At the LAK on r2SCAN geometries level, GaP (F-43m) with a substitutional sulfur concentration of 1.5×10²¹ cm⁻³ (6.25% of the phosphorus sublattice) (periodically repeated neutral dopants, lattice constants fixed at the undoped r2SCAN values, no SOC) (remark: the same calculation in HSE06 missed its lab check; the sampled k-points may miss some valleys) shows a Fermi level above the valence band edge of 2.563 eV, an optical effective mass of the electrons of 0.442 m_e and a unscreened plasma energy of 2.19 eV. According to rev-vdW-DF2, the reaction Ni(CH2CHCH2)2* → Ni(CH2CHCH2)(CH2CCH2)* + H* on Si-terminated NiSi2(111) precovered with 7.8 Cl per nm² (1.15 nm² cell) (remark: the surface itself rearranges; the layer rearranges into a higher form than its reference, and a lower one may exist) has a C-H distance in the transition state (breaking bond) of 1.77 Å, a magnitude of the transition state's imaginary frequency (rigid slab) of 654 cm-1, a net Bader charge on the adsorbate in the transition state of -0.26 e and a zero-point correction to the forward barrier of -0.19 eV. At the RPBE//r2SCAN+rVV10 level, the reaction H2(g) + CH3* → H* + CH4(g) (exchange with a surface group; the molecule's H atom bonds to the surface group's C atom, and the rest of the molecule stays on the surface) at a surface In atom on otherwise bare InAs(110) (adjacent As-H group, surface supercell of 1.57 nm²) (remark: not checked against measurements) shows an adsorption energy before reaction (negative if bound) of 0.06 eV, a reaction energy (from the separated reactants to the separated products) of -0.28 eV, a reaction energy (from the separated reactants to the adsorbed products, before desorption) of -0.16 eV and a desorption energy of the gaseous product of -0.12 eV. According to harmonic transition-state theory on RPBE//rev-vdW-DF2, the decomposition of surface-bound SiH2I2 to surface-bound SiH2I and I on Si-terminated PtSi(011) (b < a < c) bearing an Pt precoverage of 17.7 per nm² (A = 1.58 nm²) (remark: an adsorbed state may be short-lived; it may split as it lands; the saddle is mainly another motion than the bond's breaking; further bonds break past the saddle) has a log10 of the forward rate constant in s⁻¹ (200 °C) of 10.6, a log10 of the forward rate constant in s⁻¹ (300 °C) of 10.9 and a log10 of the forward rate constant in s⁻¹ (400 °C) of 11.1. According to r2SCAN, a Ga vacancy near the interface of pseudomorphic Al0.5Ga0.5N on GaN(0001) (1.0 Å into the Al0.5Ga0.5N from interface 2, the N face, (000-1), of GaN against Al0.5Ga0.5N, at a site bonded to 4 N, Fermi level at the VBM of GaN, against α-Ga) (remark: one site in one model; the defect moves or rebonds away from this site; not checked against measurements) has a formation energy (charge +4) of 8.41 eV, a formation energy (charge +3) of 7.82 eV and a formation energy (charge +2) of 8.11 eV. At the RPBE//r2SCAN+rVV10 level, the ligand transfer F* + AlCl(CH3)2 → Cl* + AlF(CH3)2, which hands Cl to the added Al atom (originally bonded to 5 F; already with 1 Cl in place of as many F) on α-AlF3(01-12) with one added AlF3 unit (1.92 nm² cell) (remark: r2SCAN+rVV10 missed its lab check on barriers; a higher saddle may lie on the way; a lower path may exist; the saddle covers only part of the step) shows an activation barrier (from the adsorbed state) of 2.30 eV, a transition-state energy (relative to the separated reactants) of 1.33 eV, a reverse barrier (from the adsorbed products) of 2.45 eV and an overall barrier (largest rise from any state to a later one, desorption included) of 2.30 eV. At the HSE06 level, H_{i}-La_{Zr} in ordered Hf0.5Zr0.5O2 [Pc, monoclinic] (ordered phase of the alloy, minimum-energy defect configuration at each q) (remark: not checked against measurements) shows a change in formation energy at a hydrostatic volume change of -1.5% (charge -2, Fermi level at the valence band top) of 321 meV, a change in formation energy at a hydrostatic volume change of +1.5% (charge -2, Fermi level at the valence band top) of -299 meV, a change in formation energy at -2% biaxial strain in the (001) plane (charge -2, Fermi level at the valence band top) of 362 meV, a change in formation energy at +2% biaxial strain in the (001) plane (charge -2, Fermi level at the valence band top) of -342 meV, a change in formation energy at -1% strain under uniaxial stress along [100] (charge -2, Fermi level at the valence band top) of 22 meV and a change in formation energy at +1% strain under uniaxial stress along [100] (charge -2, Fermi level at the valence band top) of -24 meV. At the ωB97M-V//ωB97X-D3(BJ) level, the product adduct in the gas-phase ligand-exchange reaction of SiHCl(CH3)2 with Al(CH3)3 to give SiH(CH3)3 and Al(CH3)2Cl (spin-zero state) (remark: not checked against measurements) shows an enthalpy at 298 K relative to the separated reactants of -103.8 kJ/mol. At the r2SCAN-D4//ωB97X-D3(BJ) level, the product complex of the gas-phase abstraction Ni(tmeda)Cl2 + NH2 → Ni(CH3N(CH3)CH2CHN(CH3)CH3)Cl2 + NH3 (doublet; tmeda: tetramethylethylenediamine) (remark: not checked against measurements; spin-contaminated) shows an enthalpy at 298 K relative to the separated reactants of -152.8 kJ/mol. At the r2SCAN with HSE06 band edges level, Hf on In's site in InAl3P4 [P-43m] (an ordered alloy) (remark: a further charge may be stable; this method missed its lab check) shows a highest stable charge of 1 e and a lowest stable charge of 0.00 e. According to PBEsol on r2SCAN geometries, Cd_Ti at the unstable stacking fault along the 1/3[-12-10] slip path on (10-10) in titanium (Ti) [P63/mmc, hexagonal] (remark: not checked against measurements) has a segregation energy (on the site nearest the fault plane, negative if bound) of -0.058 eV and a segregation energy (on the lowest site near the fault, negative if bound) of -0.140 eV. At the RPBE on r2SCAN geometries level, vacancy-mediated migration of Cu in iridium monosilicide (IrSi) [Pnma, orthorhombic] (Si sublattice, paired with V_Si, lattice parameters b < a < c) (remark: not checked against measurements) shows a solute-vacancy binding energy (positive if they attract) of 0.28 eV. At the r2SCAN+rVV10 level, the removal of one surface atom as SiI4(g) on rearranged form of bare C54-TiSi2(001), after adsorbing 7.7 I per nm² (cell area 1.57 nm²) (remark: not checked against measurements; a rebuilt layer, which a real surface needn't reach; an upper bound) shows a removal energy (at the easiest site found, with any ligands taken from the surface) of 2.04 eV. According to RPBE//rev-vdW-DF2, the bond-breaking step that turns adsorbed CH2CNCCH2 into adsorbed CH2CNCCH plus hydrogen adatom on Co/Si-terminated CoSi2(110) has an activation barrier from the adsorbed reactant of 1.04 eV. At the DD-RSH-CAM level, Cu on Zn's site in MgZn7Se8 [F-43m] (an ordered alloy, on the 4b site with 4 Se neighbours at a mean 2.47 Å) (remark: a further charge may be stable; this method missed its lab check) shows a highest stable charge of 0.00 e and a lowest stable charge of -1 e. At the rev-vdW-DF2//r2SCAN+rVV10 level, the etch step (*O)SiF3 + H2O(g) → *OH + SiF3(OH)(g) (H2O breaking the last Si-O back bond; once the site has reacted with 3 HF) on dehydroxylated α-quartz SiO2(0001) with siloxane bridges (in-plane cell area of 1.44 nm²) (remark: not checked against measurements) shows an adsorption energy before reaction (negative if bound) of -0.59 eV, a reaction energy (from the separated reactants to the separated products) of 0.08 eV, a reaction energy (from the separated reactants to the separated products, at the best site found) of 0.02 eV, a reaction energy (from the separated reactants to the adsorbed products, before desorption) of -0.49 eV and a desorption energy of the gaseous product of 0.57 eV. At the binary-encounter-Bethe (BEB) theory on G0W0 levels//ωB97X-D3(BJ) level, gaseous NbO2(OH) (name: hydroxodioxoniobium) (remark: not checked against measurements) shows a total electron-impact ionization cross section at 12 eV of 0.162 Å², a total electron-impact ionization cross section at 15 eV of 1.28 Å², a total electron-impact ionization cross section at 20 eV of 3.39 Å², a total electron-impact ionization cross section at 30 eV of 6.27 Å², a total electron-impact ionization cross section at 50 eV of 8.94 Å² and a total electron-impact ionization cross section at 70 eV of 9.85 Å². According to harmonic transition-state theory on r2SCAN+rVV10//rev-vdW-DF2, the reaction Ir(hfac)(CO)2* → Ir(CO)2* + hfac* on Ir(111) precovered with 7.4 Si per nm² (1.61 nm² cell, hfac: hexafluoroacetylacetonate) (remark: the same calculation in rev-vdW-DF2 missed its lab check on clean surfaces' barriers; the surface itself rearranges; only an estimate, as no saddle converged; may be too fast, as any rise to the separated fragments isn't counted) has a log10 of the forward rate constant in s⁻¹ (200 °C) of -1.4, a log10 of the forward rate constant in s⁻¹ (300 °C) of 1.1 and a log10 of the forward rate constant in s⁻¹ (400 °C) of 2.9. According to PBEsol on r2SCAN+rVV10 geometries, a shorted capacitor of polar (Pca21) ZrO2 (001) between Zr(0001) electrodes (8 cation planes thick, hcp Zr strained to fit the film, abrupt single-domain model, polarization counted from cubic fluorite) (remark: the same calculation in HSE06 missed its lab check; the electrode is strained by up to 6.2%; an electrode reconstructed) has an electron barrier (interface that the polarization points away from) of 0.56 eV and an electron barrier (interface that the polarization points toward) of 0.42 eV. According to B3LYP-D4/C-PCM, the aqueous reaction Si(OH)F2-OH + HF2⁻ (Si–O bond scission) (microsolvated by 3 extra waters, 1 mol/L etchant, associative route) (remark: this method missed its lab check) has a Gibbs energy rise at 25 °C (between the two points that set ωB97M-V's barrier) of 24.5 kJ/mol. At the r2SCAN ΔSCF level, an O atom (bonded to 3 Al at 1.80 to 1.82 Å; 5.2 Å from the defect's centre; 3.8 Å into the amorphous Al2O3 from the electrode's outer plane) at an O vacancy (2.0 Å into the amorphous Al2O3 from the electrode's outer plane) in a stack of amorphous Al2O3 between TaN(001) electrodes with 4.8 more O per nm² (remark: atoms' shifts narrowly missed their lab check; one small model of the interface; the stack has a lower, rebuilt form; includes a wider rearrangement of the stack; the shift's zero is unsure by a few tenths of an eV) shows a core-level O 1s binding-energy shift (relative to the mean line 3 to 5.5 Å from the metal in the amorphous Al2O3 without the defect) of 0.37 eV. According to ωB97M-V//ωB97X-D3(BJ), the gas-phase dissociative electron attachment e⁻ + MnCp(CO)(OH2) → Mn(CO)(OH2)⁻ (as loosely held pieces) + Cp (remark: not checked against measurements; a ground state's spin is unsure; spin-contaminated) has a thermochemical threshold energy at 0 K of 2.60 eV. At the binary-encounter-Bethe (BEB) theory on Hartree-Fock orbitals with an ωB97M-V threshold level, gaseous Ph (name: phenyl radical) (remark: not checked against measurements) shows a total electron-impact ionization cross section at 10 eV of 0.112 Å². According to HSE06 ΔSCF on r2SCAN+rVV10 geometries, a surface Hf atom (bonded to 4 F and 4 O; 2.2 Å below the adsorbate-free surface's top heavy atom; one of 2 alike) beside reacted SF4 (split into F3S (with no bond to the surface) and F (on Hf)) on F-terminated m-HfO2(-111) (18.3 F nm⁻²) (adsorbed at an areal density of 0.76/nm²) (remark: its lab check passed, but had no case like this; the surface is metastable, as it has a lower form; other products may be lower; less sure for a transition metal in a compound) has a core-level Hf 4f7/2 binding-energy shift (relative to the substrate's own line) of 1.00 eV. According to r2SCAN, an N vacancy with added H and F near the interface of Si3N4 on the polar faces of GaN (1.2 Å into amorphous Si3N4 from interface 1 (Ga face, (0001), of GaN)) (remark: one site in one model; not checked against measurements) has a binding energy (positive if bound) relative to a free H atom and a free F atom (charge +3 before and after) of 9.30 eV, a binding energy (positive if bound) relative to a free H atom and a free F atom (charge +1 before and after) of 8.15 eV, a binding energy (positive if bound) relative to a free H atom and a free F atom (charge 0 before and after) of 6.44 eV, a binding energy (positive if bound) relative to a free H atom and a free F atom (charge -1 before and after) of 6.46 eV, a binding energy (positive if bound) relative to a free H atom and a free F atom (Fermi level at the VBM of GaN) of 9.30 eV and a binding energy (positive if bound) relative to a free H atom and a free F atom (Fermi level at mid-gap of GaN) of 8.15 eV. According to collision-limit rate theory on PBE0-D3(BJ)//ωB97X-D3(BJ), the gas-phase ligand exchange InCl3 + Al(N(CH3)2)3 → In(N(CH3)2)Cl2 + Al(N(CH3)2)2Cl (remark: not checked against measurements; no saddle was found, and the real rate may be far lower; the pair may be trapped as a complex) has a log10 of an upper bound on the rate constant in cm³ molecule⁻¹ s⁻¹ (100 °C, high-pressure limit) of -9.7, a log10 of an upper bound on the rate constant in cm³ molecule⁻¹ s⁻¹ (200 °C, high-pressure limit) of -9.7, a log10 of an upper bound on the rate constant in cm³ molecule⁻¹ s⁻¹ (300 °C, high-pressure limit) of -9.6 and a log10 of an upper bound on the rate constant in cm³ molecule⁻¹ s⁻¹ (400 °C, high-pressure limit) of -9.6. At the PBEsol ΔSCF on r2SCAN geometries level, Y_{Al}-Ca_{Al} in alpha-alumina (charge -1, atom: Y with 9 O at 2.04 to 3.07 Å, part of the defect) (remark: such values missed their lab check, which had only other elements) shows a core-level Y 3d binding-energy shift (relative to Y on Al's site at charge 0) of -0.45 eV. At the RPBE ΔSCF on r2SCAN+rVV10 geometries level, a W atom (bonded to 5 Cl, and to 3 Cu of the surface) of intact adsorbed WCl5 on adsorbate-free Cu (111) facet (adsorbed at an areal density of 1.14/nm²) (remark: not checked against measurements; may be in another magnetic state; less sure for a transition metal in a compound) shows a core-level W 4f7/2 binding-energy shift (relative to W bonded to 6 F in gaseous WF6, after adding the adsorbate-free surface's work function) of -8.95 eV. At the r2SCAN level, an O atom (bonded to 3 Ga; 3.55 Å from the defect) at interstitial H (charge -1; as a hydroxyl; nearest metals Ga at 2.4 Å, In at 2.7 Å, Ga at 2.8 Å, Ga at 3.1 Å and Ga at 3.2 Å) in non-crystalline In-Ga oxide of metal composition In:Ga = 1:2 (remark: such values missed their lab check; a learned potential made the glass; metals trap two of the electrons, and in HSE06 such forms are almost never as stable as charge +1; includes a lasting rearrangement of the glass) shows a quadrupole coupling C_Q of ¹⁷O of 6.44 MHz and a field-gradient asymmetry η of 0.26. According to HSE06 on HSE06+D3(BJ) geometries, a W atom (bonded to 5 S at 2.37 to 2.42 Å; 2.4 Å from the defect's centre; 3.0 Å into the monolayer WS2 from the other interface) at an S vacancy (charge -1; spin moment 1 μB; 1.5 Å into the monolayer WS2 from the interface) in a stack of HfO2 (amorphous) on WS2 (monolayer) (remark: one small model of the interface) has an intrinsic-atomic-orbital (IAO) charge of W (ground state) of 0.33 e. At the HSE06 level, N_{Ge}-B_{Ge} in diamond-cubic germanium (at the measured lattice, charge 0, C3v symmetry, local vibrational mode: the 3rd highest of 3) shows a harmonic wavenumber (64-site cell, one k-point) of 358 cm-1. According to RPBE ΔSCF on r2SCAN+rVV10 geometries, a C atom (bonded to 3 H and Pt; one of 2 alike) of intact adsorbed Pt(MeCp)Me3 on bare W(110) (coverage 0.88 per nm²) (remark: its lab check passed, but had no case like this; partly dissociated, with a bond stretched by over 18%; at best metastable, as a reacted form is lower) has a core-level C 1s binding energy (from the Fermi level, calibrated to one measured line) of 283.16 eV.